First-principles data

Compound  Space group  Case  Functional  Calculated smallest direct gap [eV]
ordered AlP0.8As0.2  I-4m2  ε_[100] = -2.4%, uniaxial  HSE06 hybrid DFT  2.202